DFT results

N diffusion along the coincidence interface of Ru(0001) with N-terminated TiN(111), 16:13 surface unit cells, twist angle 13.9°, in-plane strain in TiN of 0.3% and 0.3% by DFT (r2SCAN) (remark: this method missed its lab check; an idealized interface; some host atoms leave their sites in the lowest form) -> energy of the N interstitial relative to the lowest-energy N configuration there 0.00 eV